DFT results

r²SCAN gives the tetragonal Br1 Cl5 Cs2 Sn1(100) surface (#107) (slab thickness = 14.8 Å) an EA of 4.53 eV.
HSE06+D3(BJ) predicts that the orthorhombic ordered Zr₀.₅Ti₀.₅O₂(100) surface (#31) (slab thickness = 3.9 Å) has an EA of 2.73 eV.
PBE predicts that the monoclinic Ag1 Cu1 Se3 Sn1(010) surface (#8) (slab thickness = 4.1 Å) has an EA of 4.47 eV.
r2SCAN+rVV10 gives the tetragonal As2 Ga3 P1(100) surface (#119) (slab thickness = 4.0 Å) an EA of 3.61 eV.
PBE predicts that the trigonal Ge1 Si5(112̄0) surface (#156) (H-terminated 7.7 Å slab) has an EA of 3.49 eV.
LDA gives an isolated sheet of monoclinic Pt1 S2 Se2 Zr1 (#6) (4L) (remark: doubtful) an EA of 5.22 eV.
Measurements on SnO2 (P42/mnm) find an electron affinity of 4.9 eV. vdW-DF-cx predicts that the tetragonal rutile SnO₂(001) surface (slab thickness = 8.0 Å) has an EA of 5.87 eV.
PBE+D4 predicts that the (11-20) surface of InAlN2 (P3m1) (6.6 Å film) has an EA of 4.24 eV.
HSE06 gives an isolated sheet of ordered Bi₂S₁.₅Se₁.₅ an EA of 4.18 eV.
PBE gives the tetragonal Li1 O6 Re1 Sr2(100) surface (#87) (slab thickness = 11.0 Å) an EA of 4.67 eV.
r²SCAN predicts that a (10-10) film of ZnTe (about 7 Å thick, with Se for the outermost Te) has an EA of 3.52 eV.
PBE+D3(BJ) predicts that an isolated sheet of Janus SnSSe (#156) (3L) (remark: doubtful) has an EA of 5.04 eV.
HSE06@PBE predicts that a sheet of MoTe2 has an EA of 3.41 eV.
LDA predicts that an isolated sheet of monoclinic Pb4 S1 Se2 Te1 (#8) (1 monolayer) (remark: doubtful) has an EA of 3.55 eV.
PBEsol gives the rhombohedral Al1 As1 Ga4 P4(112̄0) surface (#160) (slab thickness = 5.8 Å) an EA of 5.08 eV.
PBE gives the (110) surface of zinc-blende SnC (F-43m) (10.7 Å film, hydrogen-capped) an EA of 3.04 eV.